Calculated properties

[PBEsol on HSE06 geometries] 4H-silicon carbide, (B_Si + Mg_Si) complex, 4H polytype, charge -1, spin 1, on the quasi-cubic site of Si and the quasi-cubic site of Si, about C1 symmetry, nucleus: C with 3 Si at 1.83 Å and 1 Mg at 2.09 Å, 3.6 Å from the atom with the most spin (remark: the ground state is unsure): isotropic ¹³C hyperfine coupling constant = 4.00 MHz, ¹³C anisotropic hyperfine parameter b (A∥ = a + 2b) = 5.27 MHz, ∫(ρ↑ − ρ↓) dV over the atom's Voronoi cell = 0.114 electrons
[HSE06] carbon (C) (#227), point defect Ni_C, charge 0, spin 1, about C3v symmetry, nucleus: C with 3 C at 1.49 to 1.52 Å and 1 Ni at 1.76 Å, 1.76 Å from the atom with the most spin, mean of 3 alike: isotropic ¹³C hyperfine coupling constant = 25.1 MHz, ¹³C anisotropic hyperfine parameter b (A∥ = a + 2b) = 16.9 MHz, ∫(ρ↑ − ρ↓) dV over the atom's Voronoi cell = 0.268 electrons, s-projected spin magnetization within the atom's PAW sphere = 0.012 electrons, p-orbital spin population in the atom's PAW sphere = 0.171 electrons